Simulation summary

Within r2SCAN, an extra Ca atom in hydrogenated amorphous silicon nitride (SiN:H) with 20% H (charge 0, mean over cells' lowest sites) (remark: this method missed its lab check; the glass is a bond-switching model; the guest binds to a flaw of the glass in some cells) is found to have a distance between Ca and the closest atom of 2.26 Å.